Formula  Symmetry  Method  Remark  m_e* [m₀]
Al3InGa2As2P4  C2  PBEsol  -  0.35
RbSrSb  P4/nmm  WC  -  0.21
CdMgZnS3  Cc  OFR2  -  0.20
ordered CsK0.5Rb0.5AgSb  Pm  r2SCAN  -  0.63
Rb2Na3LiH6  C2  r2SCAN+D3(BJ)  -  0.66
PbBiO2F  P2_1/m  r2SCAN  -  0.57
Sr2AlBiO6  I4/m  HSE06  -  0.35
BeZnCd2S4  P-42m  TASK  -  0.26
ordered Sc0.5Ga0.25Al0.25N  P4mm  r2SCAN  doubtful  0.28
ScGa5N6  P3m1  LDA  -  0.21
KYLuF7  Amm2  PBEsol  -  0.58
Ba2ZnAsP  Ima2  WC  -  0.41
Bi2ZrO5  Cmc2_1  LDA  doubtful  0.68
Al2SSe2  I4_1md  PBEsol  -  0.38
RbNaMg2As2  P4mm  LDA  -  0.11
HfSn4S3Se7  P3m1  LDA  doubtful: the gap is so narrow that the bands may be inverted  0.44
Pb4MgTeSe4  I4/m  TM  -  0.19
BaSr2Ga4O9  R32  r2SCAN  doubtful  0.28
Sr2SbBr  R-3m  PBEsol  doubtful  0.22
MgMn2Se2Te  Imm2  r2SCAN  not the ground state  1.72
ordered Mg0.5Cd0.5GeP2  I-4  optPBE-vdW  -  0.11
magnesium metasilicate (MgSiO3)  C2/m  MN12-L  -  0.43
ordered Ba0.25Sr0.75S  Cmmm  PBEsol  doubtful  0.41
Y2SiMoO8  I-4  r2SCAN  -  2.70
CuFe2IO6  R3  PBEsol  doubtful  2.33
ordered Sn0.1Si0.3Ge0.6  Cm  HSE06  -  0.13
lead metatantalate (PbTa2O6)  C2/m  PBEsol+U  -  0.91
Cu2MnSiSe4  I-42m  r2SCAN  doubtful  1.44
YCd2SbO6  R3  PBEsol  -  0.28
K4H4TeSSe2  Cm  optB88-vdW  -  0.36
SbAsP6  R3  LDA  -  0.76
Fr6H2Br3Cl  Cm  HSE06  -  0.43